First-principles data

Mg on Zn's site next to interstitial F in InGaZnO4 (P2/m) (Ga and Zn ordered in rows, charge 0, spin 1/2, about C1 symmetry, nucleus: Ga with 5 O at 1.88 to 2.12 Å, 3.55 Å from the atom with the most spin) was studied in HSE06 (remark: a lower, rearranged state exists; the sign means little, as η is near 1), where its ⁶⁹Ga quadrupolar coupling constant CQ equals -5.30 MHz and its nuclear quadrupole coupling asymmetry η equals 0.94.
Within HISS, Pt_{Ge} in germanium (net spin 1 μB at charge -1 and 0 μB at charge -2) (remark: the spin is unsure; such values missed their lab check) is found to have a photon energy of vertical emission on electron capture at charge -1, if radiative of 0.08 eV, a vertical optical ionization energy, electron to the conduction band, initial charge state -2 of 0.38 eV, a photon energy of vertical emission on hole capture at charge -2, if radiative of 0.69 eV and an E_abs for hole photoemission to the valence band from q = -1 (vertical) of 0.98 eV.
gaseous CHCCHCCHCHO was studied in PBE0-D3(BJ), where its static dipole moment equals 3.16 D, its HOMO level equals -7.44 eV, its theoretical ε_LUMO − ε_HOMO equals 5.52 eV, its zero-point vibration energy equals 198.6 kJ/mol and its molar entropy in the standard state at 298 K equals 353 J/(mol K).
a lone cobalt (Co) atom on free-standing monolayer hexagonal BN with a single B vacancy whose 3 surrounding atoms are O-substituted (where it lands) was studied in r²SCAN+rVV10 (remark: this method missed its lab check), where its distance from the sheet's mid-plane equals 1.63 Å.